Pm-3m Pd3Sn(110)/R-3 CaSnF6(01-12); r²SCAN+rVV10; shortest distance across 2.47 Å; interface dipole 0.26 eV
P-6m2 WC(10-10)/Pbam Ca2SnO4(111); r²SCAN+rVV10; shortest distance across 1.43 Å; interface dipole 2.32 eV
Pm-3m SrTiO3(100)/Fm-3m YN(100); r²SCAN+rVV10; work of separation 1.32 J/m²; shortest distance across 2.00 Å; interface dipole 1.49 eV
La5Si3/Si(001) interface, with interfacial S; r²SCAN with HSE06 band edges (remark: this method failed its lab check); electron barrier 0.29 eV; hole barrier 0.83 eV
Pnma ThSe2(001)/Cmc2_1 Cs2S3(110); r²SCAN+rVV10; work of separation 0.68 J/m²; shortest distance across 2.90 Å; interface dipole 1.89 eV
Fm-3m MgO(100)/P6_3mc BeO(10-10); r²SCAN+rVV10; work of separation 0.85 J/m²; shortest distance across 1.80 Å; interface dipole -1.70 eV
TaSi2/InP(001) interface; r2SCAN meta-GGA; interface energy 1.41 J/m²
crystalline NiW on amorphous Al2O3 with 7 O/nm² between them; r2SCAN meta-GGA (remark: a learned potential made the glass; this method failed its lab check); effective work function 4.927 eV
monolayer Bi2Se3 on Ru(10-11); r²SCAN+rVV10 (remark: the sheet didn't stay whole); unrelaxed work of separation 3.621 J/m²; spacing 1.757 Å; work function of the contact 5.068 eV; change of vacuum level on adding the sheet -0.142 eV
Cl interstitial at the interface between TiN(111) and 4H-SiC(0001), 3.05×10¹⁴ cm⁻²; HSE06 hybrid DFT (remark: the cell has a built-in field; a lone dopant may differ; an idealized interface; the same calculation in r2SCAN failed its lab check on Si and Ge); electron barrier 0.65 eV; hole barrier 2.48 eV
P6_3mc InN(10-10)/Fd-3m C(110) interface; r²SCAN+rVV10 with HSE06 band edges; valence offset (film less substrate) 0.30 eV; conduction offset (film less substrate) -4.32 eV
Cmcm LaRh(010)/F-43m ZrCoBi(100); r²SCAN+rVV10 (remark: this method failed a lab check: work of separation); work of separation 1.76 J/m²